Calculated properties

Within HSE06 on r²SCAN+rVV10 geometries, HfO2 + 6.25 at.% Ti (cation basis), orthorhombic Pbca, antipolar (lattice-matched to the polar phase's (001) plane under +2% biaxial strain, own minimum-energy orientation, cation disorder from a single Hf30Ti2O64 SQS) (remark: not checked against measurements) is found to have a ΔE relative to the polar Pca2_1 film of -2.2 meV per formula unit.

Within ωB97M-V/SMD//B3LYP-D4, the aqueous cleavage of the Si-O bond of SiF3-OAl(OH)2(H2O) (a cluster model of a silicate of Al) by H3PO4 (3 further explicit waters, etchant at 1 mol/L, associative path) (remark: this method missed its lab check; the metal has fewer neighbors than in many solids, so may react far more easily than its film; the metal may hold too few waters; forms with a further bridge, which can be much lower, were left out) is found to have a largest free energy barrier at 25 °C measured from the reactants or any preceding minimum of 42.5 kJ/mol and a lg(k/s⁻¹) per bond from Eyring theory at 25 °C and c(etchant) = 1 mol/L of 5.3.

Within PBE0-D3(BJ)//ωB97X-D3(BJ), the gas-phase reaction Ru(cyclo[CHCHCHCHN])(EtCp) + C6H5OH → Ru(OC6H5)(cyclo[CHCHCHCHN]) + EtCpH (second reactant: a molecular model of a phenolic hydroxyl; surface modeled: an oxidised carbon mask, or a resist; EtCpH: 1-ethylcyclopentadiene) (remark: not checked against measurements; the new group bends back onto the metal, which a surface may not allow) is found to have a H(products) − H(reactants) at 298 K of 233.4 kJ/mol.

Within r²SCAN ΔSCF on r²SCAN+rVV10 geometries, an Al atom (bonded to 3 N, and to 3 Rh of the surface) of intact adsorbed Al(NMe2)3 on adsorbate-free Rh(111) (adsorbed at a surface density of 1.01 × 10¹⁴ per cm²) (remark: its lab check passed, but had no case like this; its calibration, in a metal, may not carry over) is found to have an Al 2p3/2 core-level binding energy (CLBE, Fermi-level reference, aligned to one measured peak) of 73.39 eV.

Within r²SCAN-D4/SMD//B3LYP-D4 with no outer waters, the aqueous conversion of [La(C2H5O7P2)(H2O)5] (distorted dodecahedral, singlet, ligand bound by 3 phosphoryl O, protonated at alcohol O and phosphoryl O) to [La(C2H5O7P2)(H2O)7] (tricapped trigonal prismatic, singlet, ligand bound by 2 phosphoryl O, protonated at alcohol O and phosphoryl O) (balanced by liquid water; ligand, in any protonation state: 1-hydroxyethane-1,1-diphosphonate) (remark: not checked against measurements) is found to have a standard-state Gibbs free energy change (25 °C) of 9.8 kJ/mol.

The reaction CH4(g) → CH3* + H* (dissociative adsorption; CH3 goes to the In rest atom and H to the In adatom) at an adatom and the nearest rest atom (bare In and bare In) on clean InN(0001)-2×2 with In adatoms (1.30 nm² cell) was studied in r²SCAN+rVV10 (remark: its electronic state is in doubt; the path was followed in a higher electronic state), where its zero-point vibrational energy (ZPVE) correction to the reaction energy of the product relative to the separated reactants equals -0.08 eV.

Within RPBE//r²SCAN+rVV10, the etch reaction LiF(s) + CH3SH(g) → Li(SCH3)(g) + HF(g) of bulk LiF (Fm-3m) (remark: only r2SCAN+rVV10 has a lab check's verdict) is found to have an energy change of the overall reaction per etched atom of 3.14 eV.

The reaction Si-O + CH3OH → Si-OCH3 + H-O of one molecule with one Si-O bond in hydrogen-free silicon oxycarbide glass with 9 atomic percent carbon (simulated as Si42C10O64) (attack on Si bonded to 3 O and 1 C, cleaving one typical 1.66 Å bond to O that bridges 2 Si at 129°) was studied in rev-vdW-DF2 on r²SCAN+rVV10 geometries (remark: not checked against measurements; the glass is a bond-switching model), where its pre-reaction complex (PRC) formation energy from the free gas molecule and the empty glass host equals -0.59 eV.

Within HSE06 on r²SCAN+rVV10 geometries, indium and gadolinium co-doped AlN, hexagonal BN-like polymorph with planarity enforced, 12.5% and 12.5% of cation sites respectively (zero pressure, one Al36In6Gd6N48 SQS) (remark: this method missed its lab check; 4f levels left out) is found to have a calculated band gap (counting any defect levels) of 2.99 eV.

Within r2SCAN, a Ga atom (bonded to 4 O; 2.33 Å from the defect) at an O vacancy holding two H (charge +2; as one H on metal and a hydroxyl; the missing O was bonded to 2 Ga and 1 Zn; nearest metals Ga at 1.9 Å, Ga at 2.2 Å, Zn at 2.6 Å, Ga at 3.0 Å and Ga at 3.6 Å) in amorphous oxide with a metal composition of In:Ga:Zn = 1:4:1 (remark: not checked against measurements; a learned potential made the glass; without the cell's charged background, about 0.2 eV higher per unit of positive charge; with the core hole its sign may differ) is found to have an initial-state Ga 1s core-level binding energy shift relative to the Ga average in the defect-free film of 0.48 eV and a Ga 1s binding energy shift in the initial-state approximation, relative to the same atom without the defect of 0.41 eV.

Within harmonic transition-state theory on rev-vdW-DF2, the reaction HCOOH* → HCO* + OH* on Ir(211) precovered with 1.6 hfac per nm² (1.82 nm² cell, hfac: hexafluoroacetylacetonate) (remark: this method missed its lab check on clean surfaces' barriers; the barrier may be too high, as the path starts above the reactants' lowest state; any barrier to entering the layer is left out) is found to have a log10(s_r) at 300 °C, with s_r the reactive sticking coefficient without blocking by the layer of -0.7.

An O vacancy (charge 0; 1.4 Å into the amorphous SiO2 from the interface; nearest its centre are Si at 1.4 Å, Si at 1.4 Å and O at 2.2 Å) in a stack of SiO2/GaN(1-100) was studied in PBEsol on HSE06 geometries (remark: atoms' shifts narrowly missed their lab check; one small model of the interface), where its defect-induced initial-state Ga 2p core-level shift for one atom 3.4 Å from the defect center equals -0.03 eV, its defect-induced initial-state O 1s core-level shift for one atom 3.5 Å from the defect center equals 0.05 eV, its defect-induced initial-state Ga 2p core-level shift for one atom 3.7 Å from the defect center equals 0.00 eV, its defect-induced initial-state Ga 2p core-level shift for one atom 3.8 Å from the defect center equals -0.02 eV and its defect-induced initial-state N 1s core-level shift for one atom 3.9 Å from the defect center equals -0.07 eV.

a 3-atom Mg cluster on monolayer MoTe2 (lowest form found, unreacted with the surface) was studied in r²SCAN+rVV10 (remark: this method missed its lab check), where its E_b/n relative to isolated adatoms (positive = attractive) equals 0.37 eV, its dissociation energy for loss of one atom as an isolated adatom equals 0.73 eV, its energy per atom above the bulk-metal reference equals 1.10 eV and its binding energy per atom relative to free atoms (positive = bound) equals 0.72 eV.

C_{N}–Be_{B} in hexagonal boron nitride (at the measured lattice, charge +1, spin 1/2, about Cs symmetry, nucleus: B with 3 N at 1.44 to 1.46 Å, 1.46 Å from the atom with the most spin, mean of 2 alike, the lower in isotropic coupling's size of 2 such) was studied in DD-PBE0 on HSE06 geometries, where its isotropic component of the boron-11 hyperfine interaction equals -11.2 MHz, its b(¹¹B) (A∥ = a + 2b) equals 2.92 MHz, its C_Q(¹¹B) equals 3.77 MHz and its Voronoi atomic spin population ρ equals 0.004 electrons.

the aqueous oxidation of the Si-Si bond of Si(OH)F-Si on an edge of a ten-atom cage cut from silicon and capped with H, as on a (100) face (a cluster model of silicon) by H2O2 with HCl (3 further explicit waters, etchant at 1 mol/L, its parts already together, multistep oxidation) was studied in ωB97M-V/SMD//B3LYP-D4 (remark: this method missed its lab check), where its gas-phase electronic component of the free-energy barrier at 25 °C equals 14.9 kJ/mol, its continuum solvation component of the Gibbs free energy barrier at 25 °C equals 7.6 kJ/mol, its ZPE correction to the activation free energy at 25 °C equals -3.8 kJ/mol, its thermal enthalpy component of the free energy barrier at 25 °C equals 3.5 kJ/mol and its −TΔS‡ at 25 °C equals 48.1 kJ/mol.

A C atom (in C7H11NZr; bonded to 3 H and N; one of 2 alike) of the adsorbed product of the step O-H* + O-Zr(C5H5)(NMe2)2* → (O)2Zr(C5H5)(NMe2)* + HNMe2 (earlier: ZrCp(NMe2)3 binds at O-H and loses NMe2 as HNMe2) on hydroxylated monoclinic ZrO2(-111), with 4.5 bridging OH per nm² (coverage 0.75 per nm²) was studied in PBEsol ΔSCF on r²SCAN+rVV10 geometries (remark: its lab check passed, but had no case like this; the product may have lower forms), where its C 1s binding energy (referenced to the vacuum level of the adsorbate-free surface, calibrated to one measured line) equals 289.88 eV.